Computed values

Compound & Space group & System & Method & Remark & CBM effective mass [m_e] \\
\hline
BaPbHf$_{2}$O$_{6}$ & P4/mmm & +2.25% equibiaxial strain in (110) & PBEsol & doubtful & 0.45 \\